First-principles data

tin silicide Sn3Si5 in P3m1 by PET-MAD-S 1.6 (machine-learned potential) -> lowest optical-branch frequency at the BZ center (negative for an imaginary mode) 37.26 cm-1
Al2BN3, free-standing 2D crystal by PET-MAD-S 1.6 (machine-learned potential) -> lowest optical-branch frequency at the BZ center (negative for an imaginary mode) 160.5 cm-1
Ti2CSn MAX phase, +0.8% biaxial strain in the (0001) plane by PBEsol -> lowest optical-branch frequency at the BZ center (negative for an imaginary mode) 70.46 cm-1
1T-HfSe2 in P-3m1 by optB88-vdW -> lowest optical-branch frequency at the BZ center (negative for an imaginary mode) 92.48 cm-1
Ge3Si in R3m, +1.2% shear strain between [0001] and [11-20] by Tersoff (force field) -> lowest optical-branch frequency at the BZ center (negative for an imaginary mode) 119.0 cm-1
MgHfO3 in Cmce by MACE-MPA-0 (machine-learned potential) -> lowest optical-branch frequency at the BZ center (negative for an imaginary mode) 95.63 cm-1
alpha-MgCl2 in R-3m, at 2 GPa by MACE-MPA-0+D3(BJ) (machine-learned potential) -> lowest optical-branch frequency at the BZ center (negative for an imaginary mode) 163.3 cm-1
As2Te3, free-standing 2D crystal, -0.8% biaxial strain in its plane by CHGNet 0.3.0 (machine-learned potential) -> lowest optical-branch frequency at the BZ center (negative for an imaginary mode) 12.17 cm-1
rubidium niobium oxide Rb3NbO8 in I-42m by PBEsol -> lowest optical-branch frequency at the BZ center (negative for an imaginary mode) 33.04 cm-1, direction-averaged optical dielectric constant 2.842, static refractive index n(0) averaged over directions 1.686, linear birefringence (e-ray index minus o-ray index) -0.006
CdSiAs2 in I-42d, on the lattice of ZnSiAs2 by PBE -> lowest optical-branch frequency at the BZ center (negative for an imaginary mode) 27.04 cm-1
Mo3TiN4 in R-3m by MACE-MPA-0 (machine-learned potential) -> lowest optical-branch frequency at the BZ center (negative for an imaginary mode) -99.78 cm-1
rock-salt LiCl in Fm-3m, +1% biaxial strain in the (110) plane by PET-OMAD-S (machine-learned potential) -> lowest optical-branch frequency at the BZ center (negative for an imaginary mode) 176.8 cm-1
barium phosphide Ba3P in P63/mcm by PBEsol -> lowest optical-branch frequency at the BZ center (negative for an imaginary mode) 41.89 cm-1
FeRu intermetallic in P4/mmm, -0.5% uniaxial strain along [100] by PBEsol (remark: doubtful) -> lowest optical-branch frequency at the BZ center (negative for an imaginary mode) 164.9 cm-1
CdZn3S2Se2 in P3m1, on the lattice of MgZn3S2Se2 by PBE -> lowest optical-branch frequency at the BZ center (negative for an imaginary mode) 33.04 cm-1
InGa3Se4 in P3m1, -1.5% biaxial strain in the (0001) plane by LDA -> lowest optical-branch frequency at the BZ center (negative for an imaginary mode) 23.15 cm-1
alpha-Ti in P63/mmc by PBEsol -> lowest optical-branch frequency at the BZ center (negative for an imaginary mode) 128.2 cm-1
HfTi2NiSi4 in Pm by PET-OMat-S (machine-learned potential) -> lowest optical-branch frequency at the BZ center (negative for an imaginary mode) 92.54 cm-1
niobium tin oxide Nb2SnO6 in P-3m1 by PBEsol -> lowest optical-branch frequency at the BZ center (negative for an imaginary mode) -40.48 cm-1
2H-Si, -1% uniaxial strain along [1-100] by SCC-DFTB (tight binding) -> lowest optical-branch frequency at the BZ center (negative for an imaginary mode) 124.6 cm-1
wurtzite GaP, +1.5% biaxial strain in the (11-20) plane by PBEsol -> lowest optical-branch frequency at the BZ center (negative for an imaginary mode) 76.78 cm-1
tungsten selenide WSe2, free-standing 2D crystal, +1% biaxial strain in its plane by SevenNet-l3i5 (machine-learned potential) -> lowest optical-branch frequency at the BZ center (negative for an imaginary mode) 127.2 cm-1
Ge5Si in Imm2, -1% uniaxial strain along [100] by Tersoff (force field) -> lowest optical-branch frequency at the BZ center (negative for an imaginary mode) 134.9 cm-1
indium gallium antimonide InGa2Sb3 in I-4m2, -1.2% biaxial strain in the (100) plane by PBEsol -> lowest optical-branch frequency at the BZ center (negative for an imaginary mode) 38.65 cm-1